LAK on r2SCAN geometries run on amorphous InGaZnO₄ generated with a cooling rate of 3 K/ps, O atom (neighbours Ga at 1.85 Å (which has 3 O), Ga at 1.90 Å (5 O), Zn at 1.98 Å (5 O); 3.13 Å from the defect) at an O vacancy (charge +1; the missing O was bonded to 1 In, 1 Ga and 2 Zn; nearest metals Ga at 1.8 Å, Zn at 2.1 Å, Zn at 2.5 Å, In at 2.6 Å and Ga at 3.5 Å) (remark: not checked against measurements; a learned potential made the glass; it may ionize in a larger cell; this form is never the stable one in HSE06) finished: isotropic ¹⁷O hyperfine constant a_iso = -56.1 MHz, ¹⁷O hyperfine coupling A_xx (smallest-magnitude principal value) = -46.2 MHz, ¹⁷O HFC tensor principal value of intermediate magnitude = -46.4 MHz, largest-magnitude ¹⁷O A-tensor principal component = -75.9 MHz